Calculations on HfCl4 adsorbed on bare Si(111), with adatoms and rest atoms (2×2) (coverage 0.65 per nm², intact) with rev-vdW-DF2//r2SCAN+rVV10 (remark: the same calculation in r2SCAN+rVV10 missed its lab check; partly dissociated, with a bond stretched by over 18%; at best metastable, as a reacted form is lower in r2SCAN+rVV10) yield an adsorption energy (negative if bound) of -1.08 eV.
Calculations on the TiF4 adsorption complex on OH-covered amorphous HfO2, with 6.7 OH groups/nm² (coverage 0.84 per nm², intact) with ωB97M-V//r2SCAN+rVV10 (remark: not checked against measurements; partly dissociated, with a bond stretched by over 18%; one small patch, and a learned potential made the glass; a bond of the surface opens) yield an adsorption energy (negative if bound) of -2.51 eV.
With r2SCAN+rVV10, we obtain for N2 adsorbed at the a-Al2O3 surface with an F density of 7.2 per nm² (coverage 0.90 per nm², intact) (remark: not checked against measurements; one small patch, and a learned potential made the glass; the surface is metastable, as it has a lower form) an adsorption energy (negative if bound) of -0.40 eV.
Calculations on octafluorocyclobutane adsorbed on bare α-quartz SiO2(0001), closed by siloxane bridges (coverage 0.70 per nm², intact) with RPBE-D3//r2SCAN+rVV10 (remark: not checked against measurements) yield an adsorption energy (negative if bound) of -0.20 eV.